Computed values

Within transition-state theory on optB88-vdW//r²SCAN+rVV10 (no better than guessing on published processes), the initial uptake of HfCl4 after the inhibitor 3-hexyne (100 Pa; a full layer wherever it stays) on bare Cu(111) versus hydroxylated monoclinic ZrO2(-111), with 4.5 bridging OH per nm² (precursor at 10 Pa) (remark: r2SCAN+rVV10 missed its lab check on sticking probabilities; first steps on ideal surfaces, not a film's selectivity; the limits are for a further step that takes 1 s or no time; this approach missed its lab check on selectivity; uptake on Cu(111) is rough; uptake on ZrO2 is rough) is found to have a lower bound on log10 of the ratio of uptake rates, Cu(111) to ZrO₂, at 150 °C of -8.1, a lower bound on log10 of the ratio of uptake rates, Cu(111) to ZrO₂, at 250 °C of -9.6, a lower bound on log10 of the ratio of uptake rates, Cu(111) to ZrO₂, at 350 °C of -10.6, an upper limit of log10 of the uptake rate on Cu(111) over that on ZrO₂ at 150 °C of 0.0, an upper limit of log10 of the uptake rate on Cu(111) over that on ZrO₂ at 250 °C of 0.0 and an upper limit of log10 of the uptake rate on Cu(111) over that on ZrO₂ at 350 °C of 0.0.